{"compound": "tetragonal WSi2", "space_group": "I4/mmm", "system": "-2.4% (001) biaxial strain, out-of-plane dimension fixed", "method": "PBE+SOC", "density of states within about 0.2 eV of the Fermi energy [states/eV per atom]": 0.094}
{"compound": "TaNiAl2", "space_group": "I4/mmm", "system": "at 1.5 GPa", "method": "PBE", "density of states within about 0.2 eV of the Fermi energy [states/eV per atom]": 0.804, "mean magnitude of the group velocity on the Fermi surface [10⁵ m/s]": 2.702}
{"compound": "CaLa2Zr", "space_group": "P-3m1", "method": "r2SCAN", "density of states within about 0.2 eV of the Fermi energy [states/eV per atom]": 1.173, "mean magnitude of the group velocity on the Fermi surface [10⁵ m/s]": 2.873}
{"compound": "Zr4MoN5", "space_group": "R-3m", "system": "on the lattice of Ti4MoN5", "method": "PBEsol", "density of states within about 0.2 eV of the Fermi energy [states/eV per atom]": 0.303}
{"compound": "VNbO4", "space_group": "Cmmm", "method": "PBE", "density of states within about 0.2 eV of the Fermi energy [states/eV per atom]": 0.560, "degree of spin polarisation around EF [%]": 83.92, "maximum local spin moment [μB]": 1.296}
{"compound": "MnTe", "space_group": "P6_3/mmc", "system": "external pressure of 6 GPa", "method": "PBE", "remark": "doubtful", "density of states within about 0.2 eV of the Fermi energy [states/eV per atom]": 0.559}
{"compound": "PbPd3S4", "space_group": "Pmmm", "system": "with the lattice vectors of PbPt3S4", "method": "PBEsol", "density of states within about 0.2 eV of the Fermi energy [states/eV per atom]": 0.459}
{"compound": "ordered Ta0.4Nb0.6P", "space_group": "C2/m", "method": "PBEsol", "density of states within about 0.2 eV of the Fermi energy [states/eV per atom]": 0.636}
{"compound": "In2B3P5", "space_group": "Imm2", "method": "PBEsol", "density of states within about 0.2 eV of the Fermi energy [states/eV per atom]": 0.038}
{"compound": "RuCoNiSi6", "space_group": "P3m1", "system": "-2% uniaxial deformation along [1-100]", "method": "r2SCAN", "density of states within about 0.2 eV of the Fermi energy [states/eV per atom]": 0.317}
{"compound": "TiMoN2", "space_group": "P-3m1", "method": "PBEsol", "density of states within about 0.2 eV of the Fermi energy [states/eV per atom]": 0.270, "mean magnitude of the group velocity on the Fermi surface [10⁵ m/s]": 3.714}
{"compound": "cubic LaTiO3", "space_group": "Pm-3m", "system": "with the lattice vectors of InTiO3", "method": "PBE", "density of states within about 0.2 eV of the Fermi energy [states/eV per atom]": 0.408}
{"compound": "Pt2Ge", "space_group": "P6_3/mmc", "system": "external pressure of 3 GPa", "method": "revPBE", "density of states within about 0.2 eV of the Fermi energy [states/eV per atom]": 0.554}
{"compound": "fcc Pt", "method": "PBEsol", "density of states within about 0.2 eV of the Fermi energy [states/eV per atom]": 1.797, "mean magnitude of the group velocity on the Fermi surface [10⁵ m/s]": 4.250, "Hill-averaged shear modulus GH [GPa]": 65.73, "Young's modulus E in the Hill approximation [GPa]": 183.1, "c11 [GPa]": 351.7, "c12 [GPa]": 251.9, "expt.": "shear modulus = 60.9 GPa (annealed), Young's modulus = 166 GPa (fcc), C11 = 346.7 GPa (single crystal, 300 K), C12 = 251 GPa (cubic, single crystal, 298 K)"}
{"compound": "MgSn2CdS4", "space_group": "Cmmm", "system": "external pressure of 4 GPa", "method": "LAK", "density of states within about 0.2 eV of the Fermi energy [states/eV per atom]": 0.118}
{"compound": "PtNiSi2", "space_group": "Pmc21", "method": "PBE", "density of states within about 0.2 eV of the Fermi energy [states/eV per atom]": 0.233}
{"compound": "Ag5InSn2", "space_group": "Pmm2", "system": "at 4 GPa", "method": "LDA", "density of states within about 0.2 eV of the Fermi energy [states/eV per atom]": 0.249}
{"compound": "HfZrTi2N4", "space_group": "Pmmm", "system": "(010) in-plane biaxial strain of +0.8%", "method": "r2SCAN", "density of states within about 0.2 eV of the Fermi energy [states/eV per atom]": 0.411, "total energy per atom referenced to zero strain [meV per atom]": 2.603, "⟨σ∥⟩ (tension positive) [GPa]": 4.678}
{"compound": "B2 W0.5Mo0.5", "method": "r2SCAN", "density of states within about 0.2 eV of the Fermi energy [states/eV per atom]": 0.486, "Hill-averaged shear modulus GH [GPa]": 144.0, "Young's modulus E in the Hill approximation [GPa]": 372.0, "total-energy difference E − E_Cmme [meV per atom]": -17.13, "Voigt-Reuss-Hill Poisson ratio ν_VRH": 0.292, "polycrystalline longitudinal elastic wave velocity vl [km/s]": 5.776}
{"compound": "LiZrPt2", "space_group": "Fm-3m", "system": "external pressure of 6 GPa", "method": "PW91", "density of states within about 0.2 eV of the Fermi energy [states/eV per atom]": 0.471, "mean magnitude of the group velocity on the Fermi surface [10⁵ m/s]": 7.510}
{"compound": "CsCl-type CoAl", "method": "PBE", "density of states within about 0.2 eV of the Fermi energy [states/eV per atom]": 0.448, "mean magnitude of the group velocity on the Fermi surface [10⁵ m/s]": 3.079, "Hill-averaged shear modulus GH [GPa]": 109.5, "Young's modulus E in the Hill approximation [GPa]": 272.9, "c11 [GPa]": 279.8, "c12 [GPa]": 129.3, "expt.": "Young's modulus = 294 GPa (B2)"}
{"compound": "CoNi3Ge2Si2", "space_group": "Pm", "system": "+0.5% uniaxial strain along [001]", "method": "r2SCAN+rVV10", "density of states within about 0.2 eV of the Fermi energy [states/eV per atom]": 0.284}
{"compound": "ordered Sn0.125Si0.875", "space_group": "P3m1", "method": "rev-vdW-DF2", "density of states within about 0.2 eV of the Fermi energy [states/eV per atom]": 0.086}
{"compound": "Heusler Ni2MnSn", "space_group": "Fm-3m", "method": "r2SCAN", "density of states within about 0.2 eV of the Fermi energy [states/eV per atom]": 0.517, "mean magnitude of the group velocity on the Fermi surface [10⁵ m/s]": 5.711, "degree of spin polarisation around EF [%]": -23.74, "maximum local spin moment [μB]": 3.882}
{"compound": "Ti2Ga", "space_group": "P6_3/mmc", "system": "under uniaxial strain of +2% in the [11-20] direction, other dimensions fixed", "method": "PW91", "density of states within about 0.2 eV of the Fermi energy [states/eV per atom]": 1.243}
{"compound": "PbOsPAs", "space_group": "P3m1", "method": "LDA", "density of states within about 0.2 eV of the Fermi energy [states/eV per atom]": 0.624, "mean magnitude of the group velocity on the Fermi surface [10⁵ m/s]": 4.671}
{"compound": "Hg2SSe", "space_group": "R-3m", "system": "on the lattice of Pb2SSe", "method": "PBEsol", "density of states within about 0.2 eV of the Fermi energy [states/eV per atom]": 0.641, "mean magnitude of the group velocity on the Fermi surface [10⁵ m/s]": 3.830}
{"compound": "CuInSn", "space_group": "P3m1", "method": "PBE", "density of states within about 0.2 eV of the Fermi energy [states/eV per atom]": 0.344, "mean magnitude of the group velocity on the Fermi surface [10⁵ m/s]": 10.60}
{"compound": "TaMoC2", "space_group": "R-3m", "method": "WC", "density of states within about 0.2 eV of the Fermi energy [states/eV per atom]": 0.448, "mean magnitude of the group velocity on the Fermi surface [10⁵ m/s]": 5.657}
{"compound": "NbRh", "space_group": "Pmma", "method": "PBE", "density of states within about 0.2 eV of the Fermi energy [states/eV per atom]": 1.029, "mean magnitude of the group velocity on the Fermi surface [10⁵ m/s]": 3.983}
{"compound": "CsCl-type RuAl", "system": "external pressure of 3 GPa", "method": "PBE", "density of states within about 0.2 eV of the Fermi energy [states/eV per atom]": 0.803, "mean magnitude of the group velocity on the Fermi surface [10⁵ m/s]": 5.506}
{"compound": "B2NAs", "space_group": "P3m1", "system": "with the lattice vectors of B2NP", "method": "LDA", "density of states within about 0.2 eV of the Fermi energy [states/eV per atom]": 0.073}